A (10-10)-oriented surface of Ba₃N (No. 193) was studied in r²SCAN+rVV10, where its work function equals 2.67 eV. BaMg₆Ag₄ (No. 187) was studied in r2SCAN meta-GGA, where its density equals 4.73 g/cm³, its energy above competing phases equals 31 meV/atom, its cohesive energy equals 2.33 eV/atom and its states at Fermi level equals 0.62 per eV per atom. Within r2SCAN meta-GGA, Ca₃Ni₄Ge₄N₃ (No. 139) is found to have a bulk modulus of 120 GPa. A (001)-oriented surface of Ag₂CdSiSe₃S (No. 8) was studied in DD-RSH-CAM, as a correction to r²SCAN+rVV10, where its ionisation energy by DD-RSH-CAM equals 5.60 eV and its electron affinity by DD-RSH-CAM equals 3.61 eV.